Compound & Space group & System & Functional & Remark & Result \\
\hline
cadmium cyanamide & No. 166 & (11$\bar{2}$0)-oriented surface, 12.3 Å slab & DFT-LDA & - & calculated E$_{gap}$ 2.09 eV \\
Fe2CoNi4 & R3m & - & MEAM (force field) & - & Voigt–Reuss–Hill shear modulus 77.14 GPa; polycrystalline Young's modulus (Hill) 203.8 GPa; elastic stiffness coefficient c$_{11}$ 316.0 GPa; elastic stiffness coefficient c$_{12}$ 137.3 GPa; elastic stiffness coefficient c$_{13}$ 119.5 GPa; elastic stiffness coefficient c$_{33}$ 326.2 GPa \\
zircon-type lutetium orthovanadate & No. 141 & In dopant on a vanadium site ($\mathrm{In_{V}}$), site fraction 1/6 & DFT (PBEsol) & doubtful: the cell isn't fully relaxed & energy of substitution 9.42 eV \\
Sr$_{4}$Ta$_{2}$PN$_{5}$ & No. 1 & close dopant pair & HSE12s & - & calculated max. energy gap near E$_{F}$ 2.616 eV; calculated occupied-unoccupied gap 2.616 eV \\
Ti$_{6}$Cr$_{2}$C$_{3}$N$_{5}$ & No. 1 & neutral vacant C site (VC) (site 1 of 3), 32-atom supercell, elemental reference states & DFT (PBEsol) & - & formation energy 0.75 eV \\
Co$_{2}$PdNi$_{3}$ & No. 12 & - & DFT (PBEsol) & - & bulk modulus K 225 GPa \\
TaNiGa & P-6m2 & (11-20) surface, 8.2 Å film & DFT (r2SCAN) & - & specific surface energy 2.28 J/m^2 \\
potassium uranate & No. 139 & (0 0 1)-oriented surface, 13.2 Å slab & HSEsol & - & electron affinity 0.85 eV \\
CsLuTe2 & P63/mmc & - & hybrid DFT (HSE06) & - & ΔE$_{f}$ -1.54 eV atom⁻¹ \\
TaVMoC$_{2}$ & No. 160 & (11$\bar{2}$0)-oriented surface, 6.0 Å slab & N12 & - & workfunction 3.61 eV \\
YAg$_{2}$Al & No. 225 & Zn dopant on an Ag site (ZnAg), site fraction 1/32 & hybrid DFT (HSE06) & doubtful & energy of substitution -0.30 eV \\
Ca2RhGeSn & C2/m, #12 & V_Ca× center (6-fold site), 30-atom cell, from the pure elements & BLYP & doubtful: it includes the strain energy of another functional's geometry & formation energy 1.91 eV \\
Au$_{3}$Ag$_{2}$In & No. 10 & (0 0 1)-oriented surface, 19.2 Å slab & TM & - & workfunction 4.43 eV \\
BaTaRhO$_{6}$ & No. 149 & - & DFT (r2SCAN) & - & magnetic moment per atom 0.22 μ_B/atom \\
Ti2NbIn & P4/mmm & (110) surface, 4.7 Å film & DFT (r2SCAN) & - & workfunction 4.47 eV \\
CaMg6La & P-6m2 & neutral Mg-on-La antisite, 48-atom cell & DFT-LDA & - & electronic DOS in a window of about ±0.4 eV centered on the Fermi energy 0.668 states/eV per atom \\